First-principles data

InGaZnO4 (P2/m), Hf on In's site next to a vacancy of Zn, Ga and Zn ordered in rows, charge 0, spin 1/2, on the In site with 6 O at a mean 2.19 Å, about C1 symmetry, nucleus: Zn with 4 O at 1.97 to 1.99 Å, 1.99 Å from the atom with the most spin by DFT-HSE06 (remark: this charge is never the stable one; the isotropic part lacks core polarization) → principal ⁶⁷Zn hyperfine value (smallest in size) -14.4 MHz, principal ⁶⁷Zn hyperfine value (middle in size) -14.6 MHz, principal ⁶⁷Zn hyperfine value (largest in size) -17.9 MHz
alpha-quartz SiO2 (P3221), interstitial Au, net spin 1 μB at charge 0 and 0 μB at charge -1, in a metastable form at charge -1 by r2SCAN + one-dimensional multiphonon theory with HSE06 coupling (remark: one charge is never the lowest (negative U); such values missed their lab check badly, and real capture can be far faster) → direct multiphonon capture cross-section at 300 K (electron capture at charge 0) 4.1e-17 cm²